{"compound": "Sr6Ca6SnSi5", "space_group": "P-6, #174", "system": "biaxial ε_∥ = +1.5%, (0001) plane", "method": "PBE0", "computed band gap [eV]": 0.97}
{"compound": "Ag3TeSe4", "space_group": "Cmmm", "system": "+1% uniaxial strain along [001]", "method": "r²SCAN", "computed band gap [eV]": 0.00}
{"compound": "PdTl2F5", "space_group": "P4/mmm, #123", "method": "OFR2", "computed band gap [eV]": 0.00}
{"compound": "VF5", "space_group": "P4/n, #85", "method": "DD-PBE0", "computed band gap [eV]": 7.46}
{"compound": "monoclinic Pt3Si", "system": "biaxial ε_∥ = -0.75%, (001) plane", "method": "HSE", "computed band gap [eV]": 0.00}
{"compound": "Li2CdSTe", "space_group": "P3m1, #156", "method": "HSE", "computed band gap [eV]": 2.41}
{"compound": "Cd4GeSiO8", "space_group": "P2/m", "method": "HSE", "computed band gap [eV]": 2.43}
{"compound": "SrAg2SeTe", "space_group": "P3m1, #156", "system": "biaxial ε_∥ = -1.5%, (10-10) plane", "method": "HSE", "computed band gap [eV]": 1.20}
{"compound": "HfTiPt9In", "space_group": "I4/mmm, #139", "system": "at p = 8 GPa", "method": "SCAN", "computed band gap [eV]": 0.00}
{"compound": "PbWS2Se2", "space_group": "C2/m", "method": "r²SCAN", "computed band gap [eV]": 0.00}
{"compound": "Ge7C", "space_group": "Pm", "method": "HSE", "computed band gap [eV]": 0.00}
{"compound": "scheelite-type BaWO4", "method": "WC", "computed band gap [eV]": 4.71}
{"compound": "Cs2InF5", "space_group": "P4/mmm, #123", "system": "biaxial ε_∥ = -1.5%, (001) plane", "method": "GGA-PBEsol", "computed band gap [eV]": 5.08}
{"compound": "C16H16N2S4", "space_group": "P-1", "method": "MN15-L", "computed band gap [eV]": 2.35}
{"compound": "wurtzite-stannite Cu2ZnGeS4", "space_group": "Pmn21", "system": "-1.6% uniaxial strain along [010]", "method": "HSE", "computed band gap [eV]": 1.85, "experimental value": "unstrained Cu2ZnGeS4 (orthorhombic, Pmn21): band gap = 2.1 eV"}
{"compound": "MgCdZn2S4", "space_group": "R3m", "method": "GGA-PBEsol", "computed band gap [eV]": 1.59}
{"compound": "Mn3N", "space_group": "P6_322, #182", "system": "biaxial ε_∥ = +1.6%, (10-10) plane", "method": "DFT-LDA", "computed band gap [eV]": 0.00}
{"compound": "ullmannite-type IrBiSe", "system": "-0.8% axial strain in the [111] direction", "method": "MS1", "computed band gap [eV]": 0.65}
{"compound": "PtCuF4", "space_group": "Immm, #71", "method": "HSE", "computed band gap [eV]": 0.00}
{"compound": "NbNi3", "space_group": "R-3m, #166", "method": "SOGGA11", "computed band gap [eV]": 0.00}
{"compound": "Zr2Hf2S7Se", "space_group": "Cm", "method": "LC-ωPBE", "computed band gap [eV]": 5.63}
{"compound": "Hg3Mg5S7Se", "space_group": "P3m1, #156", "method": "PBE0@PBE", "computed band gap [eV]": 2.20}
{"compound": "PdCoIn4", "space_group": "P4/mmm", "method": "WC", "computed band gap [eV]": 0.00}
{"compound": "Ca4Ir2Pt2AlGa", "space_group": "C2, #5", "method": "HISS", "computed band gap [eV]": 0.00}